Computed values

Within r2SCAN+rVV10, the reaction O-Co(iPr-amd)* + H2O → O-Co(OH)* + HiPr-amd (co-reactant's ligand exchange; following O-H* + Co(iPr-amd)2 → O-Co(iPr-amd)* + HiPr-amd; the grafted Co is bonded to one O and one OH of the surface; iPr-amd = N,N'-diisopropylacetamidinato) on silanol-terminated SiO2(101) in the α-cristobalite structure, αOH = 4.9 OH/nm² (single silanols only) (1.63 nm² slab cell) (remark: the reference surface isn't in its lowest form; the reference surface relaxed to a lower form) is found to have a Bader charge of the reacting Co atom at the transition state of 1.33 e, a Bader charge of the reacting O atom at the transition state of -1.21 e and a Bader charge of the reacting H atom at the transition state of 0.60 e.